Computed values

r2SCAN+SOC gives S at the Se position (site 1 of 2) in Y8Ge3TeSe4 (space group R-3m, rhombohedral) (1 out of 8) a density of states within about 0.4 eV of the Fermi energy of 0.245 states/eV per atom. AM05 predicts that a neutral Bi-site vacancy in AgBi2F8 (space group C2/m, monoclinic) (calculated in a cell of 33 atoms) (remark: doubtful: the average over energy may be far from the value at the Fermi level itself, and can even change the other way) has a density of states within about 0.4 eV of the Fermi energy of 0.209 states/eV per atom. DFT-r2SCAN gives Sn substituting for Co in MnCo2Al (space group Fm-3m) (1 in 16) a density of states within about 0.4 eV of the Fermi energy of 0.556 states/eV per atom, a spin polarization P close to the Fermi level of 19.74 %, a net μ_spin per cell of 37.34 Bohr magnetons and a max. atomic spin moment ms of 3.100 Bohr magnetons. r2SCAN+rVV10 predicts that a neutral Co vacancy in Ba2LaCo2TaO8 (space group P4/mmm) (28-atom cell) (remark: doubtful: the run may have ended in a false, metastable or unconverged electronic or spin state) has a density of states within about 0.4 eV of the Fermi energy of 0.172 states/eV per atom, a spin polarization P close to the Fermi level of -73.91 %, a net μ_spin per cell of 7.845 Bohr magnetons and a max. atomic spin moment ms of 2.401 Bohr magnetons. DFT-HSE06 predicts that a neutral O-site vacancy (site 2 of 8) in CaLa3Ti4O12 (space group Pm, monoclinic) (calculated in a cell of 40 atoms) has a density of states within about 0.4 eV of the Fermi energy of 0.310 states/eV per atom. DFT-HSE06 predicts that Mg2PtGaO6 (space group R3, rhombohedral) has a density of states within about 0.4 eV of the Fermi energy of 0.312 states/eV per atom. DFT-PBEsol gives the neutral Ag self-interstitial in Ag7Cu2 (space group C2/m, monoclinic) (calculated in a cell of 36 atoms) a density of states within about 0.4 eV of the Fermi energy of 0.261 states/eV per atom. DFT-HSE06 predicts that α-TiPt has a density of states within about 0.4 eV of the Fermi energy of 0.591 states/eV per atom. DFT-HSE06 gives a (11-20)-oriented surface of TiPo (space group P6_3/mmc, hexagonal) (t_film = 7.4 Å) a density of states within about 0.4 eV of the Fermi energy of 0.457 states/eV per atom. rMS-RPBEl gives ordered HfPdCuIn0.5Ga0.5 (space group P-4m2, tetragonal) a density of states within about 0.4 eV of the Fermi energy of 0.376 states/eV per atom. DFT-PBEsol gives Sb at the Ge position (next to 3 Ge and 1 Sn) in ordered Sn0.6Ge0.4 (space group Cm, monoclinic) (1 out of 12) a density of states within about 0.4 eV of the Fermi energy of 0.150 states/eV per atom. HISS predicts that zirconium monosulfide (space group P4/nmm, tetragonal) has a density of states within about 0.4 eV of the Fermi energy of 0.471 states/eV per atom. DFT-PBEsol gives a neutral Cu vacancy in AgCu2Al4 (space group R-3m) (28-atom cell) a density of states within about 0.4 eV of the Fermi energy of 0.306 states/eV per atom. rVV10 predicts that Mo3ZrS6Te2 (space group Imm2) has a density of states within about 0.4 eV of the Fermi energy of 0.481 states/eV per atom. DFT-r2SCAN gives a neutral N-site vacancy in Ca2CoPtN (space group P4/mmm, tetragonal) (calculated in a cell of 30 atoms) (remark: doubtful: the cells may be in different spin or electronic states, so their differences needn't come from the stated change) a density of states within about 0.4 eV of the Fermi energy of 0.376 states/eV per atom. DFT-r2SCAN gives Sn substituting for Zn in Ca5Zn2Al (space group Fmmm) (1 in 8) a density of states within about 0.4 eV of the Fermi energy of 0.759 states/eV per atom.